PBEsol predicts that Ba2TiSnO6 (P4/mmm, #123) (+1.5% uniaxial strain along [100]) (remark: doubtful) has an electron effective mass m* of 0.67 m₀.
PBEsol predicts that Ca3Mn2O7 (Cmcm, #63) has an electron effective mass m* of 1.11 m₀.
GLLB-SC predicts that 2H-CuScO2 (P63/mmc) (-3% biaxial strain in the (0001) plane) has an electron effective mass m* of 0.73 m₀.
LAK gives Pb2ZrSnO6 (I4mm, #107) (on the lattice of Pb2ZrTiO6) an electron effective mass m* of 0.34 m₀.
r²SCAN gives ordered Ga0.5Al0.5Sb (P3m1, #156) an electron effective mass m* of 0.08 m₀.
GFN1-xTB (tight binding) gives ordered CuCl0.25I0.75 (Cm, #8) (at 0.5 GPa) an electron effective mass m* of 0.23 m₀.
PBEsol gives Mg5Zn2O7 (C2/m, #12) (+3% uniaxial strain along [010]) an electron effective mass m* of 0.30 m₀.
rev-vdW-DF2 predicts that ordered Sn0.25Ge0.75Se (Pm, #6) has an electron effective mass m* of 0.23 m₀.
PBE predicts that W2MoO9 (Cmmm, #65) (-1% biaxial strain in the (010) plane) (remark: doubtful: the gap is so narrow that the bands may be inverted) has an electron effective mass m* of 0.23 m₀.
r²SCAN gives ordered Na0.5Li0.5YSe2 (Cm, #8) an electron effective mass m* of 0.47 m₀.
r²SCAN gives SiGe3O8 (C2) an electron effective mass m* of 0.49 m₀.
PBEsol gives zinc metasilicate (Imm2, #44) (started as Imm2) an electron effective mass m* of 0.33 m₀.
PBE gives TiSi5N8 (I-4, #82) (remark: doubtful) an electron effective mass m* of 3.68 m₀.
Experimentally, unstrained TiO2 (anatase, I41/amd) has an electron mass of 1 m_e (single crystal). GLLB-SC gives titania (P3221, #154) (on the lattice of GeO2) (remark: doubtful) an electron effective mass m* of 3.87 m₀.
TPSS gives Pb2BiTaO6 (Pmm2, #25) an electron effective mass m* of 0.55 m₀.
r²SCAN gives a freestanding sheet of germanium monosulfide (remark: doubtful: it relaxed to a cell whose proportions differ from the given one's by over 8%) an electron effective mass m* of 0.59 m₀.
optB88-vdW predicts that CsAlSeTe (Fmmm, #69) (-1.5% uniaxial strain along [010]) has an electron effective mass m* of 0.42 m₀.
LDA predicts that Si2GeN4 (P21/m, #11) (+1% uniaxial strain along [100]) (remark: doubtful) has an electron effective mass m* of 0.50 m₀.
rev-vdW-DF2 gives Li2CdSnS4 (Pmn21, #31) (+2.4% biaxial strain in the (001) plane) an electron effective mass m* of 0.25 m₀.
PBEsol predicts that Zn3S2Se (Cm, #8) (-2.4% uniaxial strain along [100], other dimensions held) has an electron effective mass m* of 0.16 m₀.
PBEsol gives Mg2CdZn3O6 (Cm, #8) (+1% biaxial strain in the (001) plane, other dimensions held) an electron effective mass m* of 0.18 m₀.
PBE predicts that Li3AsO4 (Pmn21) has an electron effective mass m* of 0.61 m₀.
PBE gives Mg2SnGeO6 (R3) (+2% biaxial strain in the (11-20) plane) an electron effective mass m* of 0.30 m₀.
rSCAN gives lithium thioantimonate (I-43m, #217) an electron effective mass m* of 1.15 m₀.